Computed values

aqueous conversion of [Bi(C2H5NO2)(OH)(H2O)3]²⁺ (distorted pentagonal pyramidal, singlet, ligand bound by 2 carboxyl O, protonated at amine N) to [Bi(C2H4NO2)(H2O)5]²⁺ (pentagonal bipyramidal, singlet, ligand bound by 1 amine N and 1 carboxyl O), balanced by liquid water; ligand, in any protonation state: glycinate
functional: PBE0-D3(BJ)/SMD//B3LYP-D4 with no outer waters
remark: not checked against measurements
standard free energy change ΔG° at 25 °C: 7.3 kJ mol⁻¹

the aqueous conversion of [Co(NH3)3(H2O)3]²⁺ (octahedral, quartet) to [Co(NH3)3(H2O)3]²⁺ (octahedral, doublet)
functional: ωB97M-V/SMD//B3LYP-D4 with no outer waters
remark: not checked against measurements
standard free energy change ΔG° at 25 °C: 36.2 kJ mol⁻¹